Simulation summary

According to B3LYP-D4/C-PCM, the third transition state in the aqueous cleavage of the Si-N bond of Si(NHSiH3)(OSiH3)(OH)-NHSiH3 (a cluster model of silicon oxynitride) by F⁻ (3 further explicit waters, etchant at 1 mol/L, associative path; at this point: Si-N breaks and H transfer) has a d(Si–N) for the bond to the leaving group of 2.095 Å and a magnitude of the imaginary frequency ν‡ of 681 1/cm.